Computed values

Compound	Symmetry	System	Method	Remark	Result
KRb3H4Po4	Imm2	-	GGA-PBEsol	-	mean atomic volume 32 Å3/atom
Ta5Mo2	R-3m	-	r²SCAN+D3(BJ)-ATM	-	mean atomic volume 17 Å3/atom
Mg2Cd2Zn2Se5S	C2	-	r²SCAN	-	formation energy -1.0 eV atom⁻¹
In3B2As4Sb	R3m	on the lattice of Ga3B2As4Sb	r²SCAN	-	average nearest-neighbour interatomic distance 2.251 Å; ⟨d⟩ from the In site to its 4 NNs 2.498 Å
Zn2STe	C2	-	r²SCAN	-	orientationally averaged electronic relative permittivity εr,∞ 6.732; directionally averaged long-wavelength refractive index 2.595
K2HgSnSe4	I-42m	+1.5% biaxial strain parallel to (001)	HSE	-	lowest zone-centre optic mode frequency (negative when imaginary) 38.01 cm^-1
Mg2HgZn5Te8	P3m1	-	HSE	-	mean atomic volume 31 Å3/atom
Nb5Ga	P2/m	+1.5% uniaxial strain along [100]	GGA-PBEsol	doubtful: it relaxed to a cell whose proportions differ from the given one's by over 8%; without LO-TO splitting	highest Γ-point phonon frequency 238 cm^-1
RbK3Na2As2	P3m1	-	DFT-LDA	doubtful: it includes the strain energy of another functional's geometry	formation energy -0.4 eV atom⁻¹
KRb2Cu3As2	R-3m	-	GGA-PBEsol	-	Debye temperature (elastic) 159.3 K
Hf2Ti2CN3	Pmmm	on the lattice of Hf2Zr2CN3	LAK	-	calculated bandgap energy 0.0 eV
VCoSi	F-43m	-	EV93	-	ne − no 0.000